Computed values

Calculations on the transition state for anionic OH⁻ cleavage of the Zn-Te bond in the ZnTe model cluster Zn(OH)(H2O)2-TeH, in aqueous solution (3 further explicit waters, etchant at 1 mol/L, hydrolysis; at this point: Zn-O forms and Zn-Te breaks) with B3LYP-D4/C-PCM yield an internuclear distance of the scissile Zn–Te bond to the leaving group of 3.492 Å, a magnitude of the imaginary frequency ν‡ of 39 cm⁻¹, a forming Zn–O bond distance of 2.173 Å and an entering group–reaction centre–leaving group angle of 163 degrees.
With B3LYP-D4/C-PCM, we obtain for the second saddle point along the reaction path for Zn–Te bond rupture by HBr in water-solvated Zn(OH)(H2O)2-TeH (cluster model for ZnTe) (3 further explicit waters, etchant at 1 mol/L, its parts already together, a path on which the metal first binds the new group; at this point: Zn-Te breaks) an internuclear distance of the scissile Zn–Te bond to the leaving group of 3.310 Å and a magnitude of the imaginary frequency ν‡ of 46 cm⁻¹.
With B3LYP-D4/C-PCM, we obtain for the first transition state in the aqueous oxidation of the Zn-Te bond of Zn(OH)(H2O)2-TeH (a cluster model of ZnTe) by Br2 (3 further explicit waters, etchant at 1 mol/L, multistep oxidation; at this point: Te-Br forms) an internuclear distance of the scissile Zn–Te bond to the leaving group of 2.594 Å and a magnitude of the imaginary frequency ν‡ of 69 cm⁻¹.